First-principles data

Zr(NEtMe)4 adsorbed on dried amorphous SiO2, with strained, exposed Si and 1.4 free OH per nm², molecular adsorption, coverage 0.69 nm⁻² | rev-vdW-DF2//r²SCAN+rVV10 (remark: the same calculation in r2SCAN+rVV10 missed its lab check; one small patch, and a learned potential made the glass; the surface is metastable, as it has a lower form; at best metastable, as a reacted form is lower in r2SCAN+rVV10) | adsorption energy, negative when adsorption is favourable -2.54 eV
oxygen vacancy close to the Si(001)–SiO2 interface in structural model 3, 2-coordinated site (all Si) in amorphous SiO2, 2.7 Å away from interface 1 | HISS (remark: one site in one model; a metastable level in HSE06; not converged with the cell's size; the same calculation in HSE06 missed its lab check) | +2/+1 CTL with respect to the VBM of Si 0.08 eV
amorphous In-Ga-Zn-O (In:Ga:Zn = 5:1:6), interstitial H (charge 0; as H on metal; nearest metals Zn at 1.7 Å, Zn at 1.7 Å, In at 3.0 Å, Ga at 3.3 Å and Zn at 3.7 Å) | LAK on r²SCAN geometries (remark: not checked against measurements; a learned potential made the glass; the structure isn't a minimum in HSE06; this form is never the stable one in HSE06) | standard deviation σ of the entire In, Ga and H hyperfine pattern in ESR 11.2 mT | residual In, Ga and H hyperfine-induced ESR width without the dominant nucleus (SD of the full spectrum about its centre) 6.1 mT | spin delocalization (participation ratio, fraction of the ~160-atom cell) 0.064
SiCl2N(CH3)2 on (131)-oriented C54 TiSi2 with a mixed Si/Ti terminating layer (crystal axes chosen so that a < b < c) | rev-vdW-DF2 (remark: some starts fell apart, so it may be short-lived) | d(N_ads–Ti_surf), shortest 2.22 Å | d(Si_ads–Ti_surf), shortest 2.60 Å | d(Cl_ads–Ti_surf), shortest 2.52 Å | maximum C-N bond length within the adsorbate 1.50 Å | d_N–Si of the adsorbed species 1.87 Å | maximum Si-Cl bond length within the adsorbate 2.38 Å
bare, unpassivated amorphous InGaZnO4, C atom (bonded to O and Co) of intact adsorbed CoCp(CO)2, surface concentration Γ = 0.86 nm⁻² | r²SCAN ΔSCF on r²SCAN+rVV10 geometries (remark: not checked against measurements; one small patch, and a learned potential made the glass; a bond of the surface opens) | initial-state part of the C 1s shift (relative to C bonded to O and Co in gaseous CoCp(CO)2) 1.19 eV
cyclo[C(CC)CCHCCHCH]_ad + O_ad → cyclo[C(CC)CCCCHCH]_ad + OH_ad on the (10-11) surface of Ru | rev-vdW-DF2 | transition-state C–H bond length for the bond being broken 1.45 Å | H-O bond length in the transition state (forming bond) 1.18 Å | abs(ν_imag) at the TS, rigid slab 1296 cm⁻¹ | net Bader charge of the adsorbate at the transition state -2.07 e | ZPE difference between transition state and initial state -0.13 eV
cubic aluminum monophosphide, vacancy on P's site, +1 charge state, 1 × 10²⁰ defects per cm³, excluding phonon scattering by free carriers | r²SCAN + T-matrix and Boltzmann transport (remark: this method missed its lab check on dopants that give free carriers; the defect's scattering is probably a little low; a lower structure may have been missed; this charge state may not be the stable one; rough, as an atom is too loosely held to be harmonic) | relative reduction in κ_ph (300 K) 67 % | defect-induced thermal resistivity at 300 K 19 m K/kW
Si(100)-(2×1):H,OH in which every dimer carries one OH and one H and every OH sits on the same side of the row, etch step (*Si)2(*SiH)Si(OH) + HF(g) → (*Si)2SiF(OH) + *SiH2 (HF breaking the Si-Si dimer bond), periodic surface cell, 1.18 nm² in area | rev-vdW-DF2//r²SCAN+rVV10 (remark: r2SCAN+rVV10 missed its lab check on barriers; a higher saddle may lie on the way; a lower path may exist) | activation energy from the adsorbed state 1.76 eV | energy of the TS referenced to the separated reactants 1.06 eV | reverse activation energy 2.41 eV
N in place of one Ti atom 3.1 Å below the Si/Ti-terminated TiSi(210) surface, axes b < c < a, N relaxes off the site | RPBE on rescaled rev-vdW-DF2 geometries (remark: the same calculation in rev-vdW-DF2 missed its lab check on pure metals) | substitution energy of N for Ti (N referenced to gas-phase NH3 minus 3/2 H2, Ti to solid Ti) 3.55 eV | segregation energy relative to the equivalent site 5.1 Å below the surface (negative if this site is favored) -0.68 eV
Cu (copper) [Fm-3m], uniaxial tension along [100] superimposed on a constant hydrostatic pressure of 4 GPa, other stress components relaxed, stress and strain relative to the hydrostatic state | r2SCAN (remark: past the first instability in r2SCAN) | ε_trans (⊥ load, ⊥ [010]) at ε_axial = +40% -6.8 % | ε_trans (⊥ load, ⊥ [010]) at ε_axial = +42.5% -6.9 % | ε_trans (⊥ load, ⊥ [010]) at ε_axial = +45% -7.0 %
gas-phase abstraction Mo((CH3)3CN)2(N(CH3)2)2 + H → Mo(CH3C(CH2)(CH3)N)((CH3)3CN)(N(CH3)2)2 + H2 | ωB97X-D3(BJ) | H–H bond distance (new bond, second product) 0.76 Å | Mayer bond order of the new H-H bond in the second product 1.00
bixbyite diindium trioxide [Ia-3], magnesium substitutional on indium adjacent to a silicon substitutional on indium, charge 0, on the In site with 6 O at 2.13 to 2.23 Å, atom: Mg with 5 O at 2.05 to 2.17 Å, part of the defect | r²SCAN ΔSCF (remark: such values missed their lab check, which had only other elements; the frozen core may make Mg's shifts 10 to 20% too large) | ΔE_B(Mg 2p) relative to Mg_In (q = -1) 0.66 eV | initial-state Mg 2p binding-energy shift with respect to the Mg_In defect with charge -1 0.65 eV | final-state contribution to the Mg 2p core-level shift relative to Mg on the In site in charge state -1 0.01 eV
freestanding (001)-oriented HfO2 thin film 6 cation layers thick, cut from the ferroelectric orthorhombic Pca2_1 phase, polarization along c, 1×2 surface cell, positive and negative polar surfaces bearing 2 OH⁻ and 2 H⁺ respectively, Al-doped (2 on Hf sites, with 1 O vacancy, per 52 Å² cell), dopants in the surface cation layer on the negative side | r²SCAN+rVV10 (remark: not checked against measurements) | effective coordination number averaged over Al sites 4.45 | average Al bond length 1.819 Å | average Bader effective charge of Al 2.49 e | nearest-neighbor Al–Al distance 4.50 Å | separation of the closest Al–V_O pair 2.91 Å | mean Δ(bond vector) far from dopants 0.01 Å
substitutional OH at the S site in a freestanding GaS monolayer | dielectric-dependent range-separated hybrid r²SCAN | q at E_F = E_VBM + E_g/2 1 e | maximum stable defect charge q_max 1 e | lower limit of the stable charge-state range -1 e
aqueous cleavage of the Si-O bond of Si(OH)3-OPO(OH)2 (a cluster model of phosphosilicate glass) by water (helped by H3PO4), extra explicit waters: 3, etchant: 1 M, mechanism: associative | ωB97M-V/SMD//B3LYP-D4 (remark: this method missed its lab check) | reactant complex (RC) electronic energy relative to infinitely separated reactants -82.1 kJ/mol | electronic energy of the Si–O bond-forming first transition state with respect to the separated reactants -44.3 kJ/mol | electronic energy of intermediate 1 (adduct) referenced to the infinitely separated reactants -52.4 kJ/mol | ΔE(TS2, H transfer) relative to separated reactants -48.3 kJ/mol | relative electronic energy of the second intermediate (adduct, separated reactants set to zero) -51.0 kJ/mol | TS3 electronic energy (Si-O bond breaks, vs. free reactants) -47.6 kJ/mol
freestanding (001)-oriented HfO2 thin film 6 cation layers thick, cut from the ferroelectric orthorhombic Pca2_1 phase, polar c axis, 1 HCl adsorbed on each surface per 26 Å² cell, surfaces labeled by the as-cut polarization | PBEsol on r²SCAN+rVV10 geometries (remark: not checked against measurements) | ΔE_bulk of the parent phase relative to the m-phase (P21/c) 60.0 meV per cation
gas-phase dissociative ionization e⁻ + TaMe5 → TaMe4 + CH3⁺ + 2 e⁻ | r²SCAN-D4//ωB97X-D3(BJ) (remark: not checked against measurements; a structure keeps a stray imaginary mode) | thermochemical reaction threshold ΔE(0 K) 12.40 eV
dissociative attachment process e + RuOF → O⁻ + RuF in the gas phase | B2GP-PLYP-D3(BJ)//ωB97X-D3(BJ) (remark: not checked against measurements; a ground state's spin is unsure; spin-contaminated) | thermochemical reaction threshold ΔE(0 K) 3.98 eV
β-Si3N4 (0001) with surface densities of 6.0 nm⁻² for OH and 6.0 nm⁻² for NH, F atom (in HF, which has no bond to the surface; bonded to H; donating an H bond to O) of reacted F2 (split into HF (with H from the slab, with no bond to the surface) and F (on N)), surface concentration Γ = 0.67 nm⁻² | r²SCAN ΔSCF on r²SCAN+rVV10 geometries (remark: its lab check passed, but had no case like this; the surface is metastable, as it has a lower form; other products may be lower) | F 1s core-electron binding energy (CEBE) from the adsorbate-free substrate's vacuum level on a scale anchored to one measured line 691.69 eV
CuAl2 (copper dialuminide) [I4/mcm], randomly placed Al atoms on Cu sites, 6.2 defects per 100 lattice sites, i.e. 19% of the Cu sublattice | PBEsol | ρ 4.10 g/cc | volumetric strain with respect to the ideal crystal with an equal number of sites (error bar of at least 0.5 percentage points) 3.2 %
t-phase Hf0.5Zr0.5O2 (P42/nmc) doped with 6.25% Y (cation-site basis) and 3.12% F (anion-site basis), zero pressure, one Hf15Zr15Y2O62F2 SQS | r²SCAN+rVV10 (remark: not checked against measurements) | Hill average of the bulk modulus, K_H 190 GPa | Hill average of the shear modulus, μ_H 63 GPa
HF-mediated hydrolysis of the Si–F bond on halogen-etched silicon in aqueous media (cluster model: SiH2(SiH3)–F), extra explicit waters: 3, etchant: 1 M, mechanism: associative | ωB97M-V/C-PCM//B3LYP-D4 (remark: this method missed its lab check) | Gibbs energy of activation at 25 °C taken as the largest increase from the reactants or any preceding minimum 67.3 kJ/mol | common logarithm of the transition-state theory (TST) rate per bond per second in 1 molar etchant at 25 °C 1.0
zinc-blende Si0.5Ge0.5, silicon-site vacancy, ordered alloy, total magnetic moment 3 μB for q = -1 and 2 μB for q = -2 | HISS (remark: the spin is unsure; the carrier changes its orbital on the way; such barriers missed their lab check, and real ones can be far lower) | Marcus-theory energy barrier to electron capture, initial charge -1 0.00 eV | Marcus barrier for valence-band hole capture by the -2 charge state 1.30 eV
ordered Hf0.5Zr0.5O2 [Cmmm], lanthanum substitutional on zirconium | DD-RSH-CAM | minimum La–O interatomic distance in charge state +1 2.21 Å | off-centre displacement of the La atom at charge +1 0.56 Å | minimum La–O interatomic distance in charge state 0 2.25 Å | off-centre displacement of the La atom at charge 0 0.36 Å | minimum La–O interatomic distance in charge state -1 2.30 Å | off-centre displacement of the La atom at charge -1 0.13 Å
Au (single atom) / free-standing pristine 1L 1T-PtS2, where the adatom comes to rest | r²SCAN+rVV10 (remark: this method missed its lab check) | vertical distance from the sheet midplane 2.90 Å
amorphous In-Ga-Zn-O (In:Ga:Zn = 5:1:3), Zn atom (bonded to 5 O at 1.98 to 2.35 Å), melt-quench model no. 1, without defects | LAK on r²SCAN geometries (remark: such values missed their lab check; a learned potential made the glass; the sign means little, as η is near 1) | electric quadrupole interaction constant C_Q(⁶⁷Zn) 18.5 MHz
aqueous conversion of [InBr(H2O)5]²⁺ (octahedral, singlet) to [InBr(H2O)6]²⁺ (pentagonal bipyramidal, singlet), balanced with H2O(l) | ωB97M-V/SMD//B3LYP-D4 with no outer waters (remark: not checked against measurements) | standard Gibbs free energy change at 25 °C 16.6 kJ/mol
bare Mo(110) slab, C atom (bonded to H, 2 C and Zr; one of 5 alike) of intact adsorbed ZrCp(NMe2)3, surface concentration Γ = 0.89 nm⁻² | RPBE ΔSCF on r²SCAN+rVV10 geometries (remark: its lab check passed, but had no case like this; the hole is probably overscreened in this small cell; a charge-transfer final state, so the main line may lie higher) | C 1s core-level binding energy relative to E_F (calibrated against one experimental peak) 285.11 eV
a 5-atom W cluster on bare θ-TaN(0001), ending in Ta, unreacted with the surface | RPBE (remark: the same calculation in r2SCAN+rVV10 missed its lab check; a larger cell may hold a lower, longer shape) | energy of the heaped or upright form less the flat-lying form 1.08 eV
gas-phase reaction SiMe4 + H2O → SiMe3(OH) + CH4 | r²SCAN-D4//PBE0-D3(BJ) (remark: not checked against measurements; the barrier from the reactants' complex may be much higher) | ΔH‡ (298 K), one step, relative to separated reactants 181.5 kJ/mol
gaseous hmds⁺, singlet, rearranged, cation of: bis(trimethylsilyl)aminyl radical | ωB97X-D3(BJ) | lowest Hirshfeld partial charge on any Si atom 0.44 e | maximum Si partial atomic charge (Hirshfeld) 0.64 e | Hirshfeld partial charge on nitrogen -0.30 e
surface dissociation step CH3C(CH3)NC* + * → CH3C(CH2)NC* + H* on Ni/Si-terminated NiSi(111) | RPBE//rev-vdW-DF2 (remark: not checked against measurements; the surface itself rearranges) | energy change of the surface reaction, each species adsorbed on its own -0.04 eV